| crystal | symmetry | system | method | remark | ΔE_sub [eV] |
|---|---|---|---|---|---|
| ZrTa3C4 | Pmmm, no. 47 | hafnium on the zirconium site, 1 in every 4 substituted | PET-MAD-S 1.6 (machine-learned potential) | - | -0.19 |
| RbAg3Se2 | P-3m1, no. 164 | bromine on the selenium site, 1 in every 12 substituted | DFT-LDA | doubtful: it includes the strain energy of another functional's geometry | 0.54 |
| Ta3Nb5C4 | P3m1, no. 156 | hafnium on the tantalum site (site 1 of 3), 1 in every 12 substituted | DFT (r2SCAN) | - | -0.06 |
| K2CuNbS4 | Fddd, no. 70 | lead on the copper site, 1 in every 4 substituted | r²SCAN+rVV10 | - | 1.88 |